Calculations on hexagonal As2NiY2 [P63/mmc] with LDA yield a density of states within about 0.2 eV of the Fermi energy of 0.280 states/eV per atom. With r2SCAN, we obtain for a monoclinic Ca2GeNi2(100) slab [C2/c] (film thickness 8.9 Å) (remark: doubtful) a density of states within about 0.2 eV of the Fermi energy of 0.578 states/eV per atom. With r2SCAN, we obtain for a tetragonal CrRh8(110) slab [I4/mmm] (film thickness 11.3 Å) a density of states within about 0.2 eV of the Fermi energy of 1.177 states/eV per atom. With LDA, we obtain for a tetragonal ClMnO3Sr2(100) slab [P4/nmm] (film thickness 3.9 Å) a density of states within about 0.2 eV of the Fermi energy of 0.222 states/eV per atom, a spin polarization near E_F of 100 % and a largest single-site spin moment (m_max) of 3.536 Bohr magnetons. With r2SCAN, we obtain for a tetragonal AuBi2Y(101) slab [P4/nmm] (film thickness 8.3 Å) a density of states within about 0.2 eV of the Fermi energy of 0.444 states/eV per atom. With HSE06, we obtain for an orthorhombic SiTaV(001) slab [Pnma] (film thickness 15.7 Å) a density of states within about 0.2 eV of the Fermi energy of 0.426 states/eV per atom. Calculations on a monoclinic S4VZr(010) slab [Pc] (film thickness 12.0 Å) with PBEsol yield a density of states within about 0.2 eV of the Fermi energy of 0.376 states/eV per atom, a spin polarization near E_F of 96.20 % and a largest single-site spin moment (m_max) of 1.184 Bohr magnetons. With TM, we obtain for the (100) surface of ZrNbN [P4/nmm] (8.2 Å film) a density of states within about 0.2 eV of the Fermi energy of 0.709 states/eV per atom. With vdW-DF2, we obtain for a cubic In2NTi6(111) slab [Fm-3m] (film thickness 19.1 Å) a density of states within about 0.2 eV of the Fermi energy of 1.430 states/eV per atom. Calculations on the (010) surface of Sr4Ca3Zn2 [C2/m] (4.2 Å film) with PBEsol (remark: doubtful) yield a density of states within about 0.2 eV of the Fermi energy of 0.968 states/eV per atom. Calculations on the (100) surface of Mn2Pd6Ag [C2/m] (8.2 Å film) with HSE06 (remark: not the ground state) yield a density of states within about 0.2 eV of the Fermi energy of 0.343 states/eV per atom, a spin polarization near E_F of -26.55 % and a largest single-site spin moment (m_max) of 4.538 Bohr magnetons. Calculations on the (10-11) surface of Ta2NbIn2Se6 [R32] (5.1 Å film) with HSE06 yield a density of states within about 0.2 eV of the Fermi energy of 0.129 states/eV per atom. Calculations on a trigonal As2In3P(10-10) slab [P-3m1] (film thickness 3.4 Å) with r2SCAN (remark: doubtful) yield a density of states within about 0.2 eV of the Fermi energy of 0.448 states/eV per atom. With AM05, we obtain for a rhombohedral AgF2Ni(11-20) slab [R-3m] (film thickness 5.8 Å) (remark: doubtful) a density of states within about 0.2 eV of the Fermi energy of 0.535 states/eV per atom and a spin polarization near E_F of -62.20 %. With LDA, we obtain for a hexagonal Rh2Sr(10-10) slab [P63/mmc] (film thickness 4.7 Å) a density of states within about 0.2 eV of the Fermi energy of 1.293 states/eV per atom. Calculations on a tetragonal FeNiPt2(100) slab [I-4m2] (film thickness 7.4 Å) with HISS yield a density of states within about 0.2 eV of the Fermi energy of 0.288 states/eV per atom, a spin polarization near E_F of -4.31 % and a largest single-site spin moment (m_max) of 3.539 Bohr magnetons.